DFT results

Within rev-vdW-DF2, an ordered monolayer of the carboxylic acid C9H18O2 (R-COOH → RCOO* + ½ H2, R = octyl) on unfunctionalized RuAl(110) (molecules packed at 3.99 per nm², 1 to a cell) (remark: this kind of calculation missed its lab check; r2SCAN+rVV10's magnetism here may be an artefact; such changes were mostly too negative) is found to have a ΔΦ of -1.45 eV.
Within BEEF-vdW on rev-vdW-DF2 geometries, an ordered monolayer of the alcohol C18H38O (R-OH → RO* + H*, R = octadecyl, H* on a surface anion) on unfunctionalized AlN(10$\bar{1}$0) (molecules packed at 3.24 per nm², 1 to a cell) (remark: this kind of calculation missed its lab check; such changes were mostly too negative) is found to have a change in work function after coating, taken as the vacuum-level step with band bending neglected of 0.05 eV.
An ordered monolayer of the thiol C7H8S (R-SH → RS* + ½ H2, R = benzyl) on unfunctionalized NiAl(110) (molecules packed at 3.46 per nm², 2 to a cell) was studied in optB88-vdW on rev-vdW-DF2 geometries (remark: this kind of calculation missed its lab check; such changes were mostly too negative; noisy by about 0.05 eV), where its ΔΦ equals -0.98 eV.
Within BEEF-vdW on rev-vdW-DF2 geometries, an ordered monolayer of the thiol C8H18S (R-SH → RS* + H*, R = octyl, H* on a surface anion) on adsorbate-free β-phase Ga$_{2}$O$_{3}$(010) (molecules packed at 1.46 per nm², 1 to a cell) (remark: this kind of calculation missed its lab check; such changes were mostly too negative) is found to have a change in work function after coating, taken as the vacuum-level step with band bending neglected of -1.29 eV.
Within optB88-vdW on rev-vdW-DF2 geometries, an ordered monolayer of the silanetriol C11H27NO3Si (O-H* + R-Si(OH)3 → O-Si(OH)2R* + H2O, R = 11-aminoundecyl) on 4H-SiC(0001) surface with 1 ML OH (one per outermost Si atom) (molecules packed at 4.88 per nm², 2 to a cell) (remark: this kind of calculation missed its lab check; on the hexagonally stacked one of this polytype's two terraces; such changes were mostly too negative; the silanes aren't cross-linked; the uncoated slab has two close forms, which differ in work function) is found to have a change in work function after coating, taken as the vacuum-level step with band bending neglected of 0.43 eV.
Within optB88-vdW on rev-vdW-DF2 geometries, an ordered monolayer of the amine C12H27N (R-NH2 → RNH2*, R = dodecyl) on bare Ag(111) (3.97 molecules per nm², 2 per cell) (remark: this kind of calculation missed its lab check; such changes were mostly too negative; noisy by about 0.05 eV) is found to have a ΔΦ of -2.15 eV.
An ordered monolayer of the aminosilane C22H49NSi (O-H* + R-SiMe2(NMe2) → O-SiMe2R* + HNMe2, R = octadecyl) on hydroxylated wurtzite ZnO(0001), with 5.6 bridging OH per nm² (molecules packed at 2.77 per nm², 1 to a cell) was studied in rev-vdW-DF2 (remark: this kind of calculation missed its lab check; the polar slab has an unscreened field; such changes were mostly too negative), where its change in work function after coating, taken as the vacuum-level step with band bending neglected equals 0.76 eV.
Within r2SCAN+rVV10 on rev-vdW-DF2 geometries, an ordered monolayer of the thiol C8H18S (R-SH → RS* + H*, R = octyl, H* on a surface anion) on bare tetragonal SrTiO3(001), SrO-ended (molecules packed at 3.3 per nm², 1 to a cell) (remark: this kind of calculation missed its lab check; such changes were mostly too negative) is found to have a change in work function after coating, taken as the vacuum-level step with band bending neglected of 2.59 eV.
Within rev-vdW-DF2, an ordered monolayer of the alkyne C12H5F17 (R-C≡CH → RCC* + ½ H2, R = 1H,1H,2H,2H-perfluorodecyl) on bare Rh(111) surface (molecules packed at 2.68 per nm², 1 to a cell) (remark: this kind of calculation missed its lab check; such changes were mostly too negative) is found to have a ΔΦ of -0.16 eV.
Within BEEF-vdW on rev-vdW-DF2 geometries, an ordered monolayer of the thiol C12H10S (R-SH → RS* + ½ H2, R = biphenyl-4-yl) on bare Ta(110) surface (molecules packed at 4.35 per nm², 2 to a cell) (remark: this kind of calculation missed its lab check; such changes were mostly too negative) is found to have a ΔΦ of -1.87 eV.
Within r2SCAN+rVV10 on rev-vdW-DF2 geometries, an ordered monolayer of the thiol C7H8S (R-SH → RS* + H*, R = benzyl, H* on a surface anion) on bare anatase TiO2(101) (2.58 molecules per nm², 1 per cell) (remark: this kind of calculation missed its lab check; such changes were mostly too negative; protons moved, so the layer isn't quite the equation's product) is found to have a change in work function after coating, taken as the vacuum-level step with band bending neglected of -1.16 eV.
Within rev-vdW-DF2, an ordered monolayer of the alkyne C12H5F17 (R-C≡CH → RCC* + ½ H2, R = 1H,1H,2H,2H-perfluorodecyl) on bare TiN(100) (3.2 molecules per nm², 2 per cell) (remark: this kind of calculation missed its lab check; such changes were mostly too negative) is found to have a ΔΦ of 2.24 eV.